DFT results

Q: What does r2SCAN give for SrMgPdSn2 intermetallic (space group I-4m2, tetragonal)?
A: The volume is 25.0 Å³ per atom.

Q: What does r2SCAN give for Pt4Cu4Au5 intermetallic (space group I4/m, tetragonal)?
A: The volume is 15.0 Å³ per atom.

Q: What does r²SCAN+U give for FeInF6 (space group P-31c)?
A: The volume is 13.1 Å³ per atom.

Task: estimate the r2SCAN result for La3Pd8In intermetallic (space group R3m, rhombohedral).
Answer: volume 19.6 Å³ per atom

Q: What does r²SCAN+rVV10 give for K2FrAt3 (space group P-3m1, trigonal)?
A: The volume is 51.4 Å³ per atom.

Q: What does r²SCAN+U+rVV10 give for thallium chromium chloride (Tl3Cr2Cl7) (space group I4/mmm, tetragonal)?
A: The volume is 25.6 Å³ per atom.

Q: What does r2SCAN give for Sc5Mg2Ni2Pd intermetallic (space group P4/mbm, tetragonal)?
A: The volume is 19.7 Å³ per atom.

Task: estimate the r2SCAN result for WMnP2 (space group P63/mmc).
Answer: volume 14.0 Å³ per atom